First-principles data

reaction HCOOH* → HCO* + OH* on Ru(0001) precovered with 1.9 (EtCp) per nm², 1.59 nm² cell by rev-vdW-DF2 (remark: this method missed its lab check on clean surfaces' barriers; an adsorbed state may be short-lived) -> reverse Ea relative to isolated adsorbed products 0.61 eV
the reaction Ta(CH3O)2* + H* → Ta(CH3O)* + CH3OH* on N-terminated ε-TaN(10-11) by harmonic transition-state theory on rev-vdW-DF2 (remark: this method missed its lab check on barriers; the saddle is only one stage's, and another may be higher; DFT didn't follow the whole path) -> log10(kf/s⁻¹) at 200 °C, per site at unit coverages -16.9, log10(kf/s⁻¹) at 300 °C, per site at unit coverages -11.4, log10(kf/s⁻¹) at 400 °C, per site at unit coverages -7.6, log10 kb (s⁻¹ per site, unit coverages) at 300 °C 4.0
anatase titania, Ir incorporated on the Ti sublattice by DFT (r2SCAN) (remark: the spin is unsure) -> unpaired-electron count n_unp at a net charge of -1 0.0, Ir local moment for q = +4 (PAW sphere) 0.41 μ_B, Ir local moment for q = +3 (PAW sphere) 0.97 μ_B, Ir local moment for q = +2 (PAW sphere) 1.52 μ_B, Ir local moment for q = +1 (PAW sphere) 1.13 μ_B, Ir local moment for q = 0 (PAW sphere) 0.65 μ_B
amorphous SiO₂ (OH/Si = 1/6, modeled as Si₃₆O₇₅H₆), reaction Si-O + NH3 → Si-NH2 + H-O of one molecule with one Si-O bond, mean over 3 typical bonds by r2SCAN on r2SCAN+rVV10 geometries (remark: the same calculation in r2SCAN+rVV10 missed its lab check on reaction energies; the glass is a bond-switching model) -> energy of the product minus that of the free molecule plus the empty glass 1.16 eV
dissociation of adsorbed AlF into adsorbed Al and F on Ir(111) by optB88-vdW//rev-vdW-DF2 (remark: the same calculation in rev-vdW-DF2 missed its lab check) -> energy barrier for the surface reaction from the adsorbed initial state 2.53 eV, apparent activation energy relative to the gas-phase reactant -0.81 eV
Cu₃Al (space group Pmmn), V_CuV_Al, with the a axis shorter than b by DFT (r2SCAN) (remark: not checked against measurements; its lowest form is 2 × Cu vacancy plus Cu on Al's site) -> association energy (2 × Cu vacancy and Cu on Al's site, isolated defects minus complex) 0.05 eV
wurtzite GaN (space group P63mc), In on Ga's site next to a vacancy of N, net spin 1 μB at charge +2 and 0 μB at charge +1 by HISS (remark: such values missed their lab check) -> PL band width W(0 K) for electron capture by the +2 state 0.41 eV
Co(CH₃N(CH₃)CH₂CHN(CH₃)CH₃)Cl₂* → CoCl₂* + CH₃N(CH₃)CH₂CHN(CH₃)CH₃* on the Al/Co-terminated CoAl(110) surface by harmonic transition-state theory on optB88-vdW//rev-vdW-DF2 (remark: the same calculation in rev-vdW-DF2 missed its lab check on barriers; the barrier may be far too high, as the path may not begin at the reactant's lowest pose) -> base-10 logarithm of the forward reaction rate constant in s⁻¹ at 200 °C 3.1, base-10 logarithm of the forward reaction rate constant in s⁻¹ at 300 °C 4.7, base-10 logarithm of the forward reaction rate constant in s⁻¹ at 400 °C 5.8, log10 kb (s⁻¹ per site, unit coverages) at 300 °C 3.5
monoclinic ZrO₂ (P21/c) alloyed with Ge at 6.25% of the metal sites, clamped to the polar phase's (001) plane at +3% biaxial strain, in its own lowest orientation, one quasi-random Zr30Ge2O64 cell by DFT (r2SCAN) (remark: not checked against measurements) -> average low-frequency dielectric constant at constant strain 20.0, clamped out-of-plane static permittivity, with the long and twofold axes both in the film plane 21.8, mean optical dielectric constant 4.79, smallest principal component of the clamped static dielectric tensor 16.9, intermediate principal value of the clamped static dielectric tensor 20.9, greatest principal value of the static relative permittivity tensor at zero strain change 22.0
SiH₂I₂/wurtzite ZnO(101̄0) adsorption system, fluorinated surface with 11.9 fluorine atoms/nm², coverage 0.75 per nm², reacted: split into SiH2FI (with F from the surface, unbound) and I (on Zn), 1 I-Si bond opened by rev-vdW-DF2//r2SCAN+rVV10 (remark: not checked against measurements; the surface is metastable, as it has a lower form; other products may be lower) -> reactive adsorption energy from the gas (negative if exothermic) -1.73 eV
bare (001) surface of C54-TiSi₂, surface Ti atom (bonded to 6 Si, and to O of the adsorbate; level with the adsorbate-free surface's top heavy atom) beside reacted N2O (split into N2 (on Ti) and O (on Si and Ti)), coverage 0.64 per nm² by PBEsol ΔSCF on r2SCAN+rVV10 geometries (remark: its lab check passed, but had no case like this; the thin slab distorts; the surface is metastable, as it has a lower form; other products may be lower) -> Ti 2p3/2 CLS relative to the substrate component 0.73 eV
reaction Co(acac)2(g) + 2 SiH4(g) → CoSi2(s) + CH3CHCHC(CH3)O(g) + CH3CCH(g) + HCHO(g) + CO(g) + 3 H2(g) + H2O(g), acac: acetylacetonate by r2SCAN+rVV10//rev-vdW-DF2 (remark: this method missed its lab check, putting depositions too far uphill) -> electronic reaction energy ΔEr 3.07 eV, reaction free energy at 200 °C with each gas at 1 bar -0.73 eV, reaction free energy at 300 °C with each gas at 1 bar -1.46 eV, reaction free energy at 400 °C with each gas at 1 bar -2.20 eV
ZrO₂:Sr (Pca2₁, 3.12% cation-site substitution, 1.56% of O sites vacant for charge balance), (111) film at -3% biaxial strain, one quasi-random Zr31SrO63 cell, lowest unconstrained path found for polarization reversal in 32 formula units by HSE06 on r2SCAN+rVV10 geometries -> theoretical band-gap energy (at the transition state) 5.14 eV
titanium trialuminide (space group I4/mmm), Cl at an interstitial site, most stable site, Cl next to 3 Al and 2 Ti, host Al displaced off the lattice sites, Cl taken from Cl2 gas by DFT (r2SCAN) (remark: not checked against measurements) -> solution energy E_sol excluding zero-point energy 3.68 eV, zero-point-corrected energy of solution ΔE_sol 3.73 eV
reduced-density amorphous InGaZnO₄ (ρ = 5.53 g cm⁻³), O atom (bonded to 1 In and 2 Ga; 2.94 Å from the defect) at an O vacancy holding two H (charge +2; as one H on metal and a hydroxyl; the missing O was bonded to 2 In and 2 Zn; nearest metals In at 1.9 Å, In at 2.1 Å, Zn at 2.4 Å, Zn at 3.1 Å and Ga at 3.6 Å) by DFT (r2SCAN) (remark: such values missed their lab check; a learned potential made the glass) -> ¹⁷O quadrupolar coupling constant C_Q 5.91 MHz, EFG asymmetry parameter η 0.29
amorphous Si₃N₄ with 4.3×10¹⁴ cm⁻² NH₂ and 4.3×10¹⁴ cm⁻² NH, reaction [C2H3O2]* + Ru(EtCp)(dmpd) → dmpd* + [C2H3O2]Ru(EtCp) (Ru(EtCp)(dmpd) = (2,4-dimethylpentadienyl)(ethylcyclopentadienyl)ruthenium) at a full inhibitor layer of acetic acid (bound by AcOH + NH2* → C2H3O2* + NH3; 4.3 per nm²), 1.16 nm² cell by HSE06-D3(BJ)//r2SCAN+rVV10 (remark: not checked against measurements; from a constrained structure, not a true saddle; its edge-sharing tetrahedra may be unusually reactive; one patch of a glass that a learned potential made; the slab has a lower form) -> apparent activation energy relative to the separated reactants 4.86 eV, activation barrier from the adsorbed state 5.86 eV